HSE predicts that a (1 1 1) slab of pyrite-type rhodium dioxide (8.3 Å film) has a theoretical band-gap energy of 0.00 eV.